A vacancy of Sr in tetragonal SrTiO3 (space group I4/mcm) (charge -1, spin 1/2, about C1 symmetry, nucleus: Sr with 12 O at 2.62 to 2.87 Å, 2.72 Å from the atom with the most spin) was studied in PBEsol on HSE06 geometries (remark: this charge is never the stable one; some of the distortion may be the host's own; the isotropic part lacks core polarization), where its isotropic ⁸⁷Sr hyperfine coupling constant equals 1.47 MHz and its ⁸⁷Sr anisotropic hyperfine coupling b (A∥ = a + 2b) equals 0.01 MHz.